Compound  Case  Method  Remark  Result
gaseous MoCl4  name: molybdenum tetrachloride  binary-encounter-Bethe (BEB) theory on G0W0 levels//ωB97X-D3(BJ)  not checked against measurements  10 eV total electron ionisation (EI) cross-section 0.0915 Å²; 12 eV total electron ionisation (EI) cross-section 0.354 Å²; 15 eV total electron ionisation (EI) cross-section 2.51 Å²; 20 eV total electron ionisation (EI) cross-section 7.16 Å²; 30 eV total electron ionisation (EI) cross-section 13.0 Å²; 50 eV total electron ionisation (EI) cross-section 17.5 Å²
gaseous Bi(OMe)3  name: trimethoxobismuth  binary-encounter-Bethe (BEB) theory on G0W0 levels//ωB97X-D3(BJ)  not checked against measurements  10 eV total electron ionisation (EI) cross-section 0.00243 Å²; 12 eV total electron ionisation (EI) cross-section 0.829 Å²; 15 eV total electron ionisation (EI) cross-section 2.59 Å²; 20 eV total electron ionisation (EI) cross-section 6.69 Å²; 30 eV total electron ionisation (EI) cross-section 12.7 Å²; 50 eV total electron ionisation (EI) cross-section 17.9 Å²
gaseous RhBr(CO)2  name: bromodicarbonylrhodium  binary-encounter-Bethe (BEB) theory on Hartree-Fock orbitals with an ωB97M-V threshold  not checked against measurements  10 eV total electron ionisation (EI) cross-section 0.0831 Å²; 12 eV total electron ionisation (EI) cross-section 0.922 Å²
gaseous ZnMe2  name: dimethylzinc  binary-encounter-Bethe (BEB) theory on G0W0 levels//ωB97X-D3(BJ)  not checked against measurements  10 eV total electron ionisation (EI) cross-section 0.0665 Å²; 12 eV total electron ionisation (EI) cross-section 0.419 Å²; 15 eV total electron ionisation (EI) cross-section 1.42 Å²; 20 eV total electron ionisation (EI) cross-section 3.55 Å²; 30 eV total electron ionisation (EI) cross-section 6.60 Å²; 50 eV total electron ionisation (EI) cross-section 9.09 Å²